DFT results

Crystal & Symmetry & Case & Method & Remark & Result \\
\hline
indium gallium oxide (amorphous, 3 In per 1 Ga) & - & O atom (bonded to 3 In and 1 Ga at 1.82 to 2.41 Å), defect-free, melt-quenched sample 3 & r2SCAN with semicore states & such values missed their lab check; a learned potential made the glass & ¹⁷O quadrupole coupling C_Q (eQV_zz/h) -2.84 MHz \\
gas-phase reaction Mo(CO)5 + SiH3NHSiH3 → MoH(N(SiH3)2)(CO)5 & - & second reactant: a molecular model of an imide bridge; surface modeled: silicon nitride & r2SCAN-D4//ωB97X-D3(BJ) & not checked against measurements; the product's new H bridges the metal and a ligand's carbon & reaction enthalpy ΔH_r (298 K) 49.6 kJ/mol \\
surface decomposition of CH₃CH₂CH₃* to CH₃CH₂CH₂* + H* on the Si termination of CoSi₂(111) & - & - & optB88-vdW//rev-vdW-DF2 & not checked against measurements & reaction energy with each species adsorbed separately -0.01 eV \\
hydroxylated (1̄11) surface of monoclinic HfO₂ with 2.3 terminal and 2.3 bridging OH groups per nm² & - & C atom (in C7H12HfNO; bonded to 3 H and N; one of 2 alike) of the adsorbed product of the step O-Hf(C5H5)(NMe2)2* + H2O → O-Hf(C5H5)(NMe2)(OH)* + HNMe2 (earlier: HfCp(NMe2)3 binds at O-H and loses NMe2 as HNMe2), surface coverage 0.76 nm⁻² & r2SCAN+rVV10 & the product may have lower forms & minimum C–H bond length 1.09 Å; maximum C–H bond length 1.10 Å; C–N bond length 1.48 Å; height above the topmost non-hydrogen atom of the adsorbate-free surface 1.1 Å \\
cubic PtAl₂ (platinum dialuminide) & Fm3̄m & aluminum on the platinum site & RPBE + dilute-defect thermodynamics & not checked against measurements & effective defect formation energy in the stoichiometric compound at low temperature 1.21 eV \\
aqueous Si-N bond rupture in the Si(OSiH₃)₂(NH₂)-NHSiH₃ cluster model of Si oxynitride with F⁻ as the etching species & - & microsolvated by 3 extra waters, 1 mol/L etchant, associative route, not the most favorable path found & LC-ωPBE-D3(BJ)/SMD//B3LYP-D4 & this method missed its lab check; ωB97M-V's Si-N barriers are far below those from measured etch rates & overall free-energy barrier ΔG‡ (25 °C, largest climb from the reactants or any earlier minimum) 96.0 kJ/mol \\
gas-phase reaction Si(CH3)3(NHSi(CH3)3) + Si(NH2)4 → Si(CH3)3(NH2) + Si(CH3)3(NHSi(NH2)3) & - & second reactant: a molecular model of an amino group; surface modeled: silicon nitride & ωB97M-V//ωB97X-D3(BJ) & - & quantum tunnelling correction factor at 100 °C from the Eckart model for the highest transition state 1; quantum tunnelling correction factor at 200 °C from the Eckart model for the highest transition state 1; quantum tunnelling correction factor at 300 °C from the Eckart model for the highest transition state 1; quantum tunnelling correction factor at 400 °C from the Eckart model for the highest transition state 1 \\
the aqueous equilibrium C2H5O7P2³⁻ ⇌ C2H4O7P2⁴⁻ + H⁺ & - & ligand, in any protonation state: 1-hydroxyethane-1,1-diphosphonate & ωB97M-V/SMD//B3LYP-D4 with 12 explicit outer waters & the method's mean absolute error on like measurements is 1.1 log units & acid dissociation exponent at 25 °C 12.2; standard reaction free energy ΔG° at 25 °C 69.9 kJ/mol \\
gaseous (tert-butylimido)tris(diethylamido)niobium (Nb(NtBu)(NEt2)3) & - & N atom (bonded to C and Nb), isolated molecule & r2SCAN+rVV10 & - & N–C bond length 1.44 Å; N–Nb bond length 1.77 Å \\
hexagonal cadmium monosulfide & - & titanium in an interstitial position & r2SCAN+rVV10 with HSE06 band edges & a lower state may be missing; less sure for a partly filled d or f shell; an unsure finite-size correction & (+3/+2) triple donor level above the valence band 0.75 eV; (+3/+2) triple donor level below the conduction band 1.48 eV \\
gas-phase reaction Rh(CO)3(NO) → Rh(CO)2(NO) + CO & - & - & r2SCAN-D4//PBE0-D3(BJ) & not checked against measurements & ΔH_diss(298 K) of the bond 113.3 kJ/mol \\
amorphous Al₂O₃ with 7.2 F atoms/nm² & - & C atom (bonded to O and 2 C; one of 2 alike) of intact adsorbed acetylacetone (enol), surface coverage 0.90 nm⁻² & PBEsol ΔSCF on r2SCAN+rVV10 geometries & its lab check passed, but had no case like this; one small patch, and a learned potential made the glass; the surface is metastable, as it has a lower form; less sure, as electrons probably drifted into a level that the hole pulls down & C 1s core-level binding energy (CLBE, from the surface's pre-adsorption vacuum level, aligned to one measured peak) 293.81 eV \\
(2×2)-O_fcc/Ir(111) at θ_O = 0.25 & - & O atom (bonded to O, and to 2 Ir of the surface) of intact adsorbed O2, surface coverage 0.98 nm⁻² & r2SCAN+rVV10 & - & d_O-O 1.42 Å; adsorbate–surface O–Ir bond length 2.14 Å; height above the topmost non-hydrogen atom of the adsorbate-free surface 0.5 Å \\
nitrogen incorporated in place of oxygen in the amorphous Ga₂O₃ network & - & O site, originally CN = 3 with r(O–Ga) = 1.83, 1.90, 1.93 Å, E_C − E_F = 0, w.r.t. ½N₂ and ½O₂ & HSE06 (relaxed in HSE06) & a learned potential made the glass; not checked against measurements, and a related check on crystals missed; one site in one model & energy required to form the defect in charge state +1 6.34 eV; energy required to form the defect in charge state 0 4.59 eV; energy required to form the defect in charge state -1 3.18 eV \\
film of HfO₂ on SiO₂-covered Si(110) & - & O atom (bonded to 2 Si at 1.61 to 1.63 Å with an angle of 135°; 2.6 Å into the amorphous SiO2 from the SiO2/HfO2 interface nearest the channel's lower face) in a stack & r2SCAN ΔSCF on HSE06 geometries & atoms' shifts narrowly missed their lab check; one small model of the interface & O 1s core-level shift relative to the mean binding energy inside the amorphous SiO₂ on the channel's top face 0.13 eV \\
CH₃CHCH₂* ⟶ CH₃CHCH* + H* at the Si-terminated (011) facet of RhSi (MnP structure type, lattice constants b < a < c) & - & - & rev-vdW-DF2 & not checked against measurements & reaction energy with each species adsorbed separately 0.22 eV \\